First-principles data

compound; symmetry; case; functional; result
ordered CdS0.6Se0.4; Imm2, no. 44; (010)-oriented surface, 10.5 Å film; DFT-PBEsol; surface energy 0.4 J m⁻²
Fe3C-type Pt3Si; -; -; DFT-PBEsol; cell volume per atom 15 Å^3/atom
zirconium tungstate (ZrW2O8); C2/c, no. 15; -; DFT-PBEsol; average electron effective mass 1.02 m_0
Sc4RhNi2; R-3m, no. 166; (0001)-oriented surface, 14.4 Å film; DFT-HSE06; theoretical band gap 0.0 eV